Computed values

MgO (space group Fm-3m), Sc on Mg's site next to Sc on Mg's site, charge +1, spin 1/2, about D2h symmetry, nucleus: O with 4 Mg at 2.06 to 2.16 Å and 2 Sc at 2.15 to 2.16 Å, 2.15 Å from the atom with the most spin, mean of 2 alike by r2SCAN on HSE06 geometries (remark: in a test radical the isotropic part was over 25% off the all-electron value) => ¹⁷O hyperfine coupling (Axx + Ayy + Azz)/3 -1.06 MHz, anisotropic part b of the ¹⁷O hyperfine interaction (A∥ = a_iso + 2b) -4.22 MHz